F on O's site in amorphous InGaZnO4, at an O site originally bonded to Zn at 1.97 Å, In at 2.06 Å, In at 2.20 Å, In at 2.21 Å
functional: r2SCAN
remark: a learned potential made the glass; not checked against measurements; one site in one model
Fermi level, counted upwards from the conduction band minimum, at which the ion takes two electrons and parts into a neutral O vacancy and a distant ion (charge +1): 0.24 eV